DFT results

Crystal	Space group	measured	Method	Remark	Result
Si(111) contacted by CoSi2	-	CoSi2 on Si: Schottky barrier for electrons = 0.65 eV ((100) face, n-type Si, polycrystalline silicide), Schottky barrier for holes = 0.45 eV (p-type)	r2SCAN with HSE06 band edges	-	n-type barrier height 0.452 eV; p-type barrier height 0.667 eV
InP0.4375As0.5625/InP heterojunction, coherently strained to (001)-oriented InP	-	-	HSE06 + spin-orbit coupling	-	conduction band offset ΔE_c (positive if lower in InP0.4375As0.5625) 0.260 eV; valence band offset ΔE_v (positive if lower in InP) 0.366 eV; calculated bandgap of InP0.4375As0.5625 0.757 eV; calculated bandgap of InP 1.38 eV
Ag(111) deposited on rock salt-structured TaN(001)	-	-	r2SCAN+rVV10	-	wetting angle 57.9 deg; interfacial distance 2.64 Å
Pmn21 Te2SO7(010)/P4/nmm ThOTe(001) stack	-	-	r2SCAN+rVV10 with HSE06 band edges	-	valence band offset ΔE_v (positive if lower in ThOTe) -4.18 eV; conduction band offset ΔE_c (positive if lower in ThOTe) 0.100 eV
Fm-3m Cu(111) on P63/mmc BN(0001), fit 2	-	-	r2SCAN+rVV10	-	minimum interfacial distance 3.22 Å; interface dipole potential step ΔV 0.903 eV
C2/m SrBi2O4(100) on P2/c ScNbO4(110)	-	-	r2SCAN+rVV10 with HSE06 band edges	-	valence band offset ΔE_v (positive if lower in ScNbO4) 1.13 eV; conduction band offset ΔE_c (positive if lower in ScNbO4) -0.478 eV
tetragonal ThBC	P4122, #91	-	r2SCAN+rVV10	-	magnetic moment per atom 0.00 μB/atom
Fm-3m Pd(100) deposited on I-42m Cu2CdGeTe4(001)	-	-	r2SCAN+rVV10 with HSE06 band edges	this method failed a lab check: a barrier's change between two metals on one substrate	n-type barrier height 0.362 eV; p-type barrier height 0.163 eV